When In7GaP8 (indium gallium phosphide) (space group F-43m) is calculated with r2SCAN+rVV10, the bulk modulus is 72 GPa.
When BiPt2Te3 (bismuth platinum telluride) (space group P-3m1) is calculated with r2SCAN+rVV10, the bulk modulus is 62 GPa.
When La2Pd5Ge2 (lanthanum palladium germanide) (space group R-3m) is calculated with r²SCAN, the bulk modulus is 118 GPa.
We ran r2SCAN+U on Ca2WO5 (calcium tungsten oxide) (space group P2_1/c) and found that its bulk modulus is 123 GPa.
We ran r²SCAN on intermetallic Ca2InSn (space group Amm2) and found that its bulk modulus is 39 GPa.
When Ti4WC5 (titanium tungsten carbide) (space group R-3m) is calculated with r2SCAN+rVV10, the bulk modulus is 291 GPa.
We ran r2SCAN+rVV10 on La2NI2 (space group R-3m) and found that its bulk modulus is 34 GPa.
We ran r2SCAN+U on ErMn2O5 (erbium manganese oxide) (space group Pbam) and found that its bulk modulus is 181 GPa.
We ran r²SCAN on ZnSnAsP (space group Cc) and found that its bulk modulus is 68 GPa.
When LaNb(PO4)2(SO4) (space group Cc) is calculated with r2SCAN+rVV10, the bulk modulus is 60 GPa.
When Hf3C2N (space group P-3m1) is calculated with r²SCAN, the bulk modulus is 256 GPa.
When UC5O6N2H2 (space group C2/c) is calculated with r2SCAN+rVV10, the bulk modulus is 28 GPa.
We ran r2SCAN+rVV10 on Ag2HgSiSeS3 (space group Cm) and found that its bulk modulus is 52 GPa.
When Sm3AgN (samarium silver nitride) (space group Pm-3m) is calculated with r²SCAN, the bulk modulus is 82 GPa.
We ran r²SCAN on Na2ZrS3 (sodium zirconium sulfide) (space group C2/m) and found that its bulk modulus is 47 GPa.
When Hf4PdC3 (hafnium palladium carbide) (space group R-3m) is calculated with r²SCAN, the bulk modulus is 201 GPa.
When PuNbO4 (space group C2/c) is calculated with r²SCAN, the bulk modulus is 132 GPa.
We ran r²SCAN on LaFe2Ge2 (lanthanum iron germanide) (space group I4/mmm) and found that its bulk modulus is 98 GPa.
When intermetallic AcHgBi2 (space group P4/mmm) is calculated with r2SCAN+rVV10, the bulk modulus is 54 GPa.
When Sr3Ti3O8 (space group C2/m) is calculated with r²SCAN, the bulk modulus is 150 GPa.
We ran PBEsol on Zr6Sb2N (space group C2/m) and found that its bulk modulus is 133 GPa.
We ran r2SCAN+rVV10 on intermetallic Cu8Sn (space group I4/mmm) and found that its bulk modulus is 152 GPa.
We ran r²SCAN on Gd2Hf2O7 (space group Fd-3m) and found that its bulk modulus is 182 GPa.
When Y2ZrN3 (space group C2/m) is calculated with r²SCAN, the bulk modulus is 200 GPa.
We ran r²SCAN on Nb5Si2As (space group I4/mcm) and found that its bulk modulus is 201 GPa.
We ran r²SCAN on MoCrP2 (space group P63/mmc) and found that its bulk modulus is 137 GPa.
When ScTiGe4 (space group Amm2) is calculated with r2SCAN+rVV10, the bulk modulus is 102 GPa.
When Nb3SeS3 (space group P6_3/m) is calculated with r2SCAN+rVV10, the bulk modulus is 90 GPa.
When Mn3GaVSe8 (manganese gallium vanadium selenide) (space group R3m) is calculated with r²SCAN, the bulk modulus is 49 GPa.
We ran r2SCAN+U on Cu2Mn(AsO4)2 (space group P-1) and found that its bulk modulus is 100 GPa.
We ran r²SCAN on GdBiSe3 (gadolinium bismuth selenide) (space group R3m) and found that its bulk modulus is 24 GPa.
We ran r2SCAN+rVV10 on Y5InSe4 (space group I4/m) and found that its bulk modulus is 75 GPa.